Calculated properties

According to HSE, a Si dangling bond (backed by two Si and one O) near the interface of SiO2 on Si(001) (model 3) (0.7 Å into the Si from interface 2, total charge 0, reaction: Si• + H2O → Si-OH + H) (remark: one path at one site in one model; the released atom ends up bonded, not free; an end point may not be fully relaxed; the path dips below its end; not checked against measurements) has a final-state energy, EFS, with the bare neutral dangling bond and H2O in the gas phase as the energy zero of 0.25 eV.